amorphous InGaZnO4 of low density (4.75 g/cm³), O atom (bonded to 1 In, 2 Ga and 1 Zn; 3.30 Å from the defect) at interstitial H (charge -1; as a hydroxyl; nearest metals Ga at 2.4 Å, Zn at 2.5 Å, In at 2.5 Å, Zn at 3.0 Å and In at 3.0 Å) by r2SCAN (remark: such values missed their lab check; a learned potential made the glass; it may ionize in a larger cell; metals trap two of the electrons, and in HSE06 such forms are almost never as stable as charge +1) → C_Q(¹⁷O) -3.55 MHz, electric field gradient asymmetry parameter 0.23